DFT results

A Si atom (bonded to 3 O at 1.64 to 1.65 Å and 1 Si at 2.42 Å; 1.5 Å from the defect's centre; 1.3 Å into the amorphous SiO2 from the interface) at an O vacancy (charge 0; 2.6 Å into the amorphous SiO2 from the interface) in a stack of SiO2 on Si(001) under 1.5% biaxial tension was studied in HSE06 ΔSCF (remark: atoms' shifts narrowly missed their lab check; one small model of the interface; the frozen core made Si's shifts 12% too large in test molecules), where its core-level Si 2p binding-energy shift (relative to the same atom without the defect) equals -0.63 eV.